First-principles data

Crystal; Space group; Theory; Average distance from Bi to its 5 nearest neighbors [Å]
C2BiO3; C2/m, no. 12; HSE06+D3; 2.285